DFT results

Task: estimate the r²SCAN result for rutile PtO₂ (r2SCAN-relaxed structure) (remark: it has a gap, or nearly one, in some functional, so may be no metal; the lattice has imaginary phonons at 295 K in one or more functionals).
Answer: Fermi velocity averaged over the Fermi surface 2.60 ×10⁵ m/s

Q: What does r2SCAN+rVV10 give for the reaction O-H* + HfCp(NMe2)3 → O-Hf(C5H5)(NMe2)2* + HNMe2 (HfCp(NMe2)3 = (cyclopentadienyl)tris(dimethylamido)hafnium) on hydroxylated m-ZrO₂(-111) with 4.5 bridging OH/nm² (cell footprint 1.33 nm²)?
A: The Bader charge of the reacting O atom at the transition state is -1.31 e, the Bader charge of the reacting H atom at the transition state is 0.58 e, the Bader charge of the reacting Hf atom at the transition state is 2.43 e and the Bader charge of the reacting N atom at the transition state is -1.23 e.

Q: What does rev-vdW-DF2 give for the dissociation step N₂H₄(ad) → 2 NH₂(ad) on Ru(0001) initially covered with 2.5 × 10¹⁴ acac per cm² (1.59 nm² cell, acac: acetylacetonate) (remark: this method missed its lab check on clean surfaces' barriers; any barrier to entering the layer is left out)?
A: The transition-state energy relative to the gas-phase reactant is -1.58 eV.

Q: What does DD-RSH-CAM give for W on Ca's site in CaF2 [Fm-3m] (remark: spin-orbit coupling matters here, and is left out; less sure for a partly filled d or f shell; the carriers may be the host's own; a charge may not be stable; the host's gap may be too wide)?
A: The transition level ε(4+/3+) measured from the VBM is 4.03 eV and the transition level ε(4+/3+) measured down from the CBM is 9.31 eV.

Task: estimate the GGA-PBEsol result for the band of the symmetric Si-O stretch of O bonded to two Si (mixed with the symmetric Si-C stretch of CH3 bonded to Si; motion of the slab's own bonds; one mode per cell) at the reacting site after the step O-H* + SiMe3(NMe2) → O-SiMe3* + HNMe2 on Si(100)-(2×1), with one OH and one H on each dimer, and every OH on the same side of the row (1.2 nm² cell) (remark: not checked against measurements; the product may have lower forms).
Answer: IR band intensity per simulation cell (electric field along the surface normal) 0.3 km/mol

Task: estimate the r2SCAN + T-matrix and Boltzmann transport result for a Mo substitutional (MoC) in C [Fd-3m] (1 × 10²⁰ cm⁻³ defects in the +1 charge state, 1 unpaired electron each, excluding scattering by free carriers) (remark: this method missed its lab check on dopants that give free carriers; leaves out scattering by the defect's spin or reorientation; rough, as its electronic state depends on the k-points).
Answer: κ_ph at room temperature for a 20 nm phonon-boundary scattering length 58.4 W/m·K, κ_ph at room temperature for a 100 nm phonon-boundary scattering length 142 W/m·K and κ_ph at room temperature for a 1000 nm phonon-boundary scattering length 233 W/m·K

Task: estimate the ωB97M-V/SMD//B3LYP-D4 result for the first intermediate in the aqueous cleavage of the W-O bond of WO2(OH)-OWO2OH (a cluster model of WO3) by two HF (3 further explicit waters, etchant at 1 mol/L, its parts already together, a path on which the metal first binds the new group; at this point: with the bond whole and a new group other than water on the metal).
Answer: Wiberg bond index of the W–O bond to the leaving group 0.66, partial charge on the central W from IAO population analysis 2.10 e, intrinsic atomic orbital (IAO) charge of the departing oxygen -0.81 e and WBI(W–F, new bond) 0.61

Task: estimate the detailed balance with unit sticking on r2SCAN+rVV10//rev-vdW-DF2 result for CH3N(CH3)CCH adsorbed on Al/Ni-terminated NiAl(110) (remark: the same calculation in rev-vdW-DF2 missed its lab check on binding energies).
Answer: log10 k_des (s⁻¹) at 200 °C -10.3, log10 k_des (s⁻¹) at 300 °C -5.4 and log10 k_des (s⁻¹) at 400 °C -1.9

Task: estimate the HSE result for a vacancy of N in Si2N2O [Cmc21] (in its lowest form at each charge) (remark: the same atoms are lower as another defect; not checked against measurements).
Answer: relaxation volume ΔV_rel of the 0 charge state -3.8 Å3

Q: What does CCSD(T)//ωB97X-D3(BJ) give for F⁻ formation from gaseous RhF(OH) by electron-induced ion-pair dissociation, leaving Rh(OH)⁺ (remark: not checked against measurements; a ground state's spin is unsure)?
A: The thermodynamic energy threshold E_thr at 0 K is 9.46 eV.

Task: estimate the PBE0-D3(BJ)//ωB97X-D3(BJ) result for the gas-phase dissociative ionization e⁻ + GaHEt → GaH + C2H5⁺ + 2 e⁻ (remark: not checked against measurements).
Answer: thermodynamic energy threshold E_thr at 0 K 9.47 eV

Task: estimate the LAK on r2SCAN geometries result for an In atom (with a share of the trapped electrons; neighbours O at 2.15, 2.18, 2.21 and 2.29 Å; nearest metal In at 3.12 Å; 3.82 Å from the defect) at interstitial H (charge -1; as a hydroxyl; nearest metals In at 2.6 Å, In at 2.6 Å, In at 3.2 Å, Ga at 3.2 Å and In at 3.3 Å) in amorphous InGaO_x (In/Ga = 3/1) (remark: such values missed their lab check, which had only other elements; a learned potential made the glass; it may ionize in a larger cell; metals trap two of the electrons, and in HSE06 such forms are almost never as stable as charge +1).
Answer: indium-115 quadrupolar coupling C_Q 162 MHz and EFG tensor asymmetry 0.65

Task: estimate the GGA-PBEsol result for a vanadium self-interstitial in VSi₂ [P6₂22] (remark: the same calculation in r2SCAN missed its lab check on diffusion in compounds).
Answer: migration energy E_m (∥ c) 1.32 eV and activation energy for diffusion along c (formation + migration), stoichiometric crystal at 300 °C 6.91 eV

Task: estimate the r²SCAN result for Al/Ta co-substituted Pca2₁ Hf₀.₅Zr₀.₅O₂ (Al on 12.5% of cation sites, Ta on 12.5% of cation sites) (zero stress, one Hf₁₂Zr₁₂Al₄Ta₄O₆₄ special quasirandom structure (SQS)) (remark: the polar phase is strongly distorted).
Answer: tr(ε^S)/3 (static, relative) 30.9, static dielectric constant for E ∥ a (long axis), clamped cell 19.5, constant-strain static dielectric constant, b-axis component 35.5 and polar-axis (c) static dielectric constant, strain-clamped 37.7

Q: What does RPBE//rev-vdW-DF2 give for SiH₂I₂_ad → SiHI₂_ad + H_ad on PtSi (011) (Si-terminated, axes b < a < c) (remark: not checked against measurements)?
A: The reaction energy for separately adsorbed reactants and products is -1.51 eV.

Q: What does r2SCAN+rVV10 give for a Mo atom (bonded to O and 4 Cl, and to O of the surface) of intact adsorbed MoOCl4 on HfO₂ (amorphous, 6.7 surface OH per nm²) (surface coverage 0.84 nm⁻²) (remark: one small patch, and a learned potential made the glass; at best metastable, as a reacted form is lower; a bond of the surface opens)?
A: The Mo-O bond distance is 1.68 angstrom, the d_min(Mo–Cl) is 2.28 angstrom, the largest bonded Mo–Cl distance is 2.62 angstrom, the adsorbate–surface Mo–O bond length is 1.84 angstrom and the z coordinate relative to the highest non-hydrogen atom of the slab without adsorbate is 0.1 angstrom.